{"compound": "clean Cu(111) vs. methylated amorphous SiO2 as a proxy for SiOCH, with Si-CH3 and OH densities of 2.8 and 1.4 nm⁻²", "system": "initial uptake of tris(dimethylamino)silane with no inhibitor, 10 Pa precursor partial pressure", "method": "transition-state theory on r2SCAN+rVV10 (no better than guessing on published processes)", "remark": "this method missed its lab check on sticking probabilities; first steps on ideal surfaces, not a film's selectivity; one patch of a glass that a learned potential made; the slab may have a lower form; this approach missed its lab check on selectivity; uptake on Cu(111) may be too high; uptake on SiOCH may be too high", "log10 of the uptake selectivity for Cu(111) over SiOCH (ratio of rates) at 150 °C": 4.8, "log10 of the uptake selectivity for Cu(111) over SiOCH (ratio of rates) at 250 °C": 5.2, "log10 of the uptake selectivity for Cu(111) over SiOCH (ratio of rates) at 350 °C": 5.5}